Calculated properties

With r2SCAN meta-GGA, we obtain for Ga5Ta4O8 (space group Cmcm) (no spin) a formation enthalpy of -1.92 eV atom⁻¹.
With r2SCAN+rVV10, we obtain for Ni3PdSb3 (space group Pmn21) a formation enthalpy of -0.28 eV atom⁻¹.
Calculations on AuCrF3 (space group P4/mmm) with r2SCAN+U yield a formation enthalpy of -1.76 eV atom⁻¹.
Calculations on NbV4Ga3 (space group Cmmm) with r2SCAN meta-GGA yield a formation enthalpy of -0.21 eV atom⁻¹.
Calculations on FeSc2TaS6 (space group P312) with r2SCAN+rVV10 yield a formation enthalpy of -1.48 eV atom⁻¹.
Calculations on TlFeTe2 (space group C2/c) with r2SCAN+rVV10 yield a formation enthalpy of -0.14 eV atom⁻¹.
Calculations on LaCmAu2 (space group P21/m) with r2SCAN meta-GGA yield a formation enthalpy of -0.86 eV atom⁻¹.
Calculations on Th2TaIr5O2 (space group I4/mmm) with r2SCAN meta-GGA yield a formation enthalpy of -1.59 eV atom⁻¹.
With r2SCAN+rVV10, we obtain for PtHfTeSe6 (space group P3m1) a formation enthalpy of -0.58 eV atom⁻¹.
Calculations on GeS4 (space group P1) (no spin) with r2SCAN+rVV10 yield a formation enthalpy of -0.22 eV atom⁻¹.
Calculations on Cu3MgSi4O12 (space group P21) with r2SCAN+U yield a formation enthalpy of -2.41 eV atom⁻¹.
Calculations on TiTa2AgZnSn2Ge (space group P4) with r2SCAN meta-GGA yield a formation enthalpy of -0.16 eV atom⁻¹.
Calculations on BaLaTaO5 (space group P21/c) with r2SCAN meta-GGA yield a formation enthalpy of -3.45 eV atom⁻¹.
With HSE06 hybrid DFT, we obtain for Li5Mn2P3O6 (space group P2) a formation enthalpy of -1.97 eV atom⁻¹.
With r2SCAN+rVV10, we obtain for Cu3Si2Bi3 (space group P63/mmc) a formation enthalpy of 0.17 eV atom⁻¹.
Calculations on LiNi2O(PO4) (space group I41md) with r2SCAN+U yield a formation enthalpy of -1.90 eV atom⁻¹.